{"formula": "Al1 Cu1", "sg": "C2/m, monoclinic", "case": "Cu_Al-V_Al pair, cell_angle_beta 125", "xc": "PBEsol", "remark": "the same calculation in r2SCAN missed its lab check on diffusion in compounds; its lowest form is Cu vacancy plus 2 × Cu on Al's site; a lower path may exist; the path runs obliquely to this direction", "migration barrier along c [eV]": 1.65, "defect formation energy plus migration barrier along the c axis, stoichiometric crystal at 300 °C [eV]": 2.91, "migration barrier along the c axis relative to the lowest metastable state on the path [eV]": 1.39}
{"formula": "a-InGaZnO (In:Ga:Zn = 1:1:4)", "case": "Zn atom (neighbours O at 1.99, 2.01, 2.11, 2.12 and 2.30 Å; nearest metal Zn at 3.00 Å; 3.66 Å from the defect) at interstitial H (charge 0; as H on metal; nearest metals Zn at 1.7 Å, Zn at 1.8 Å, Ga at 3.1 Å, Ga at 3.2 Å and Zn at 3.7 Å)", "xc": "HSE06 on r2SCAN geometries", "remark": "a learned potential made the glass; the structure isn't a minimum in HSE06; this form is never the stable one in HSE06", "s-like net spin within the atom's PAW radius [electrons]": -0.001, "p contribution to the atom's net spin in its projector augmented-wave (PAW) sphere [electrons]": -0.001, "l = 2 spin population in the atom's PAW augmentation sphere [electrons]": 0.003}
{"formula": "C substituting for Si at the coincidence interface of B20 CoSi(001) with Ti-terminated TiN(111)", "case": "one solute atom per 1.15 nm², matched at 6:15 surface cells, rotated by 0°, TiN strained by 1.5% and -2.4%", "xc": "r²SCAN", "remark": "this method missed its lab check; an idealized interface, with no sites tried inside the TiN; may not be fully relaxed; the host has moments that may be an artifact; the interface was relaxed in a higher electronic state; the conductor would break within itself first", "Δ(2γ_int) per solute atom in the Rice-Wang model, solute on the CoSi fracture surface (negative = embrittling) [eV]": 0.92, "change in Griffith work of interfacial separation due to the solute, per unit area, solute on the CoSi free surface after cleavage [J/m^2]": 0.13}
{"formula": "a-InGaZnO (In:Ga:Zn = 5:1:6)", "case": "O atom (bonded to 2 In and 1 Zn at 1.92 to 2.12 Å), quenched structure 3, no defects", "xc": "r²SCAN", "remark": "such values missed their lab check; a learned potential made the glass", "¹⁷O quadrupole coupling C_Q (eQV_zz/h) [MHz]": -5.56, "electric-field-gradient (EFG) asymmetry η": 0.67}
{"formula": "the reaction Mo(NH3)Cl4* → Mo(NH2)Cl4* + H* on Mo/N-terminated β-Mo2N(001)", "xc": "rev-vdW-DF2", "remark": "this method puts whole depositions too far uphill", "ΔE_rxn (species adsorbed separately) [eV]": -0.18}
{"formula": "Ru(0001), with a quarter layer of O in hcp hollows (2×2)", "case": "Al atom (bonded to 3 N, and to O of the surface) of intact adsorbed Al(NMe2)3, coverage 0.99 per nm²", "xc": "r2SCAN ΔSCF on r2SCAN+rVV10 geometries", "remark": "its lab check passed, but had no case like this; its calibration, in a metal, may not carry over", "Al 2p3/2 binding energy (referenced to the Fermi level, calibrated to one measured line) [eV]": 73.02}
{"formula": "baddeleyite-type (P21/c) ZrO2 with 1.56% of O sites left empty and no charge compensation of the vacancies", "case": "clamping: polar-phase (001) plane at -2% biaxial strain, orientation: lowest in energy for this phase, cell: Zr32O63", "xc": "r2SCAN+rVV10", "remark": "not checked against measurements", "smallest pseudocubic lattice constant [angstrom]": 4.960, "intermediate axis length of the pseudocubic unit cell [angstrom]": 5.165, "largest pseudocubic lattice parameter [angstrom]": 5.347}
{"formula": "a 4-atom Ti cluster on monolayer h-BN", "case": "unreacted with the surface", "xc": "r2SCAN+rVV10", "remark": "this method missed its lab check", "energy of the heaped or upright form less the flat-lying form [eV]": 0.23}
{"formula": "the reaction COH* → CO* + H* on Rh(211)", "xc": "rev-vdW-DF2", "remark": "this method missed its lab check", "barrier height from the adsorbed reactant to the transition state [eV]": 0.30}
{"formula": "monoclinic ZrO2", "sg": "P2_1/c, monoclinic", "case": "pair made of F on the O site and a missing O atom, charge -1, on the O site with 4 Zr at 2.15 to 2.27 Å and the O site with 3 Zr at 2.05 to 2.16 Å, atom: Zr with 5 O at 2.10 to 2.25 Å and 1 F at 2.23 Å, 2.0 Å from the defect", "xc": "PBEsol ΔSCF on r2SCAN geometries", "remark": "such values missed their lab check, which had only other elements; less sure, as charge may have moved towards the hole", "Zr 3d binding energy shift with respect to the pristine bulk [eV]": -2.19}
{"formula": "Si(100)-(2×1), with one H on each dimer atom", "case": "etch step (*Si)2(*SiH)SnH + F2(g) → (*Si)(*SiH)SnHF + *SiF (F2 breaking the Sn-Si back bond; Sn in place of the reacting Si atom), 1.18 nm² cell", "xc": "r2SCAN+rVV10", "zero-point term in the energy of reaction, referenced to the separated reactants [eV]": 0.04}
{"formula": "amorphous Ga-Zn oxide (Ga:Zn = 1:5)", "case": "O atom (neighbours Zn at 1.91 Å (which has 3 O), Zn at 1.93 Å (3 O), Zn at 2.01 Å (3 O), Zn at 2.03 Å (4 O); 2.99 Å from the defect) at an O vacancy (charge +1; the missing O was bonded to 5 Zn; nearest metals Zn at 2.2 Å, Zn at 2.2 Å, Zn at 2.3 Å, Zn at 2.4 Å and Zn at 2.7 Å)", "xc": "r²SCAN", "remark": "not checked against measurements; a learned potential made the glass; it may ionize in a larger cell; this form is never the stable one in HSE06", "¹⁷O isotropic hyperfine coupling constant [MHz]": -83.0, "principal ¹⁷O HFCC (smallest in magnitude) [MHz]": -75.0, "principal ¹⁷O hyperfine coupling constant of intermediate magnitude [MHz]": -75.0, "principal ¹⁷O HFCC (largest in magnitude) [MHz]": -99.0}
{"formula": "methyl-terminated OSG (SiCOH) with Me/Si ≈ 0.33 (Si30C10O55H30 cell)", "case": "reaction Si-CH3 + H2O → Si-OH + CH4 of one molecule with one Si-CH3 bond, initial state with the molecule beside one typical 1.83 Å bond, which joins the target Si (neighbors: 3 O, 1 C) to the leaving C (neighbors: 3 H, 1 Si, angles to this bond 110°, 111° and 111°)", "xc": "r2SCAN+rVV10", "remark": "the glass is a bond-switching model", "r(Si_attacked–C_leaving) [angstrom]": 1.83, "distance from the molecule-derived O to the attacked Si site [angstrom]": 4.33, "distance between the O of the molecule and the transferred H [angstrom]": 0.97, "C(leaving)–H(transferred) distance [angstrom]": 4.48}
{"formula": "gas-phase reaction HfCl(NH2)3 → HfCl(NH2)2 + NH2", "xc": "PBE0-D3(BJ)", "remark": "not checked against measurements", "bond-breaking enthalpy at 298 K [kJ/mol]": 431.2, "reaction entropy at 298 K and 1 bar [J/(mol K)]": 165}
{"formula": "β-Si3N4", "case": "Pt on the Si site, ground-state structure at each charge state q", "xc": "r²SCAN", "remark": "not checked against measurements", "ε(0/-) − E_v [eV]": 1.58, "pressure dependence of the (0/-1) level above E_V, d(E_T − E_V)/dP [meV/GPa]": 12, "pressure coefficient of E_C − ε(0/-1) [meV/GPa]": 2}
{"formula": "reaction CH2CCCCH2* → CH2CC* + CH2C* on Ru/Si-terminated CsCl-type RuSi(110)", "xc": "harmonic transition-state theory on RPBE//rev-vdW-DF2", "base-10 logarithm of the forward reaction rate constant in s⁻¹ at 200 °C": 6.8, "base-10 logarithm of the forward reaction rate constant in s⁻¹ at 300 °C": 8.0, "base-10 logarithm of the forward reaction rate constant in s⁻¹ at 400 °C": 8.9, "lg(k_rev/s⁻¹) at 300 °C, site-normalised, unit coverages": 4.3, "base-10 logarithm of the reactive sticking coefficient at 300 °C": -3.8}
{"formula": "the gas-phase dissociative electron attachment e⁻ + BMe(NMe3) → B(NMe3) + CH3⁻", "xc": "B2GP-PLYP-D3(BJ)//ωB97X-D3(BJ)", "remark": "not checked against measurements", "minimum energy thermochemically required for the reaction at 0 K [eV]": 3.52}
{"formula": "hydroxylated monoclinic HfO2(001), with 7.6 bridging OH per nm², after replacing 7.6 OH per nm² by F", "case": "1.05 nm² cell", "xc": "r2SCAN+rVV10", "remark": "from a provisional projection", "baseline mean ICOHP per surviving Hf–O back bond, prior to modification, surface Hf that goes on to bond 2 added F [eV]": -4.59, "mean ICOHP of the intact Hf–O back bonds after modification, for surface Hf bonded to 2 added F [eV]": -5.00}
{"formula": "TiN(111) ending in a complete oxygen layer at the would-be nitrogen sites, with every third O atom bonded to H", "case": "reaction H2 → H* + H*, 0.93 nm² surface unit cell", "xc": "r2SCAN+rVV10", "remark": "this method missed its lab check on barriers", "activation energy from the adsorbed state [eV]": 2.78, "transition-state level, with the zero of energy at the separated reactants [eV]": 2.70}
{"formula": "clean a-InGaZnO4 slab", "case": "C atom (bonded to 4 C) of intact adsorbed dicobalt hexacarbonyl tert-butylacetylene, at a coverage of 0.86/nm²", "xc": "PBEsol ΔSCF on r2SCAN+rVV10 geometries", "remark": "its lab check passed, but had no case like this; one small patch, and a learned potential made the glass", "C 1s binding energy (referenced to the vacuum level of the adsorbate-free surface, calibrated to one measured line) [eV]": 290.98}
{"formula": "MoSi2-type Ti2Pd", "sg": "I4/mmm", "case": "r2SCAN structure", "xc": "LAK", "G/A (ballistic) across (001) [×10¹⁵ S/m²]": 0.558, "G/A (ballistic) across (100) [×10¹⁵ S/m²]": 0.732, "G/A (ballistic) across (110) [×10¹⁵ S/m²]": 0.725, "G/A (ballistic) across (101) [×10¹⁵ S/m²]": 0.714, "G/A (ballistic) across (111) [×10¹⁵ S/m²]": 0.719}
{"formula": "Cu", "sg": "Fm-3m, cubic", "case": "unsupported 1.77-nm-thick nanosheet with (110) faces, made, 14-layer slab", "xc": "RPBE on rescaled r2SCAN geometries", "N(E_F) [states/(eV atom)]": 0.313}
{"formula": "a 3-layer stack of H-MoTe2 in AbA CaC AbA stacking", "case": "sites lettered from the bottom, anions in capitals", "xc": "rev-vdW-DF2 with spin-orbit coupling", "remark": "not checked against measurements", "mean electrostatic potential at the atomic positions in layer 2 referenced to that in layer 1 (bottom layer counted first) [mV]": 62.2, "mean electrostatic potential at the atomic positions in layer 3 referenced to that in layer 2 (bottom layer counted first) [mV]": -62.2}
{"formula": "2H-MoS2", "sg": "P6_3/mmc, hexagonal", "case": "Er on the Mo site", "xc": "G0W0 from r2SCAN + r2SCAN+rVV10 relaxation energies", "remark": "the carriers may be the host's own; not converged with the cell's size; not checked against measurements; 4f levels left out", "ε(-/2-) − E_v [eV]": 0.86}